Calculations on the N interstitial in bixbyite In₂O₃ (Ia3̄, no. 206) (charge +2, spin 1/2, about C1 symmetry, nucleus: O with 1 N at 1.34 Å and 2 In at 2.27 to 2.32 Å, 1.34 Å from the atom with the most spin) with PBEsol on HSE06 geometries yield an isotropic ¹⁷O hyperfine coupling a of -7.05 MHz, an axial ¹⁷O hyperfine coupling b (A∥ = a + 2b) of -26.9 MHz, a quadrupole coupling eQVzz/h of ¹⁷O of -10.4 MHz and a net spin on the atom (in its Voronoi cell) of 0.162 electrons.
Calculations on a C atom (bonded to H and 2 C; one of 4 alike) of intact adsorbed benzotriazole on O(2×2)/Ru(0001) surface with hcp-site O at 1/4 ML coverage (coverage 0.99 per nm²) with r²SCAN ΔSCF on r²SCAN+rVV10 geometries (remark: not checked against measurements) yield a core-level C 1s binding-energy shift (relative to C bonded to H and 2 C in gaseous benzotriazole, a mean over 4 such atoms, after adding the adsorbate-free surface's work function) of -1.45 eV, an initial-state part of the C 1s shift (relative to C bonded to H and 2 C in gaseous benzotriazole, a mean over 4 such atoms, after adding the adsorbate-free surface's work function) of 1.16 eV and a final-state (screening) part of the C 1s shift (relative to C bonded to H and 2 C in gaseous benzotriazole, a mean over 4 such atoms, after adding the adsorbate-free surface's work function) of -2.61 eV.
Calculations on an O atom (bonded to 1 Ga and 2 Zn; to 1 Ga and 3 Zn without the defect; 3.79 Å from the defect) at interstitial H (charge -1; as a hydroxyl; nearest metals Ga at 2.5 Å, Zn at 2.6 Å, Zn at 2.6 Å, Zn at 2.9 Å and Ga at 2.9 Å) in amorphous In-Ga-Zn-O (In:Ga:Zn = 1:1:4) with DFT (r2SCAN) (remark: such values missed their lab check; a learned potential made the glass; it may ionize in a larger cell; metals trap two of the electrons, and in HSE06 such forms are almost never as stable as charge +1) yield a quadrupole coupling C_Q of ¹⁷O of -3.60 MHz and a field-gradient asymmetry η of 0.88.
Calculations on the band of the antisymmetric C-H stretch of CH3 bonded to Si (the lower in wavenumber of 2 such; 4 modes per cell) at the reacting site after the step SiMe3(NMe2) → SiMe3* + NMe2* on bare aluminum (111) substrate (1.1 nm² cell) with DFT (PBEsol) (remark: the product may have lower forms) yield a mean length of the stretching bonds of 1.105 Å.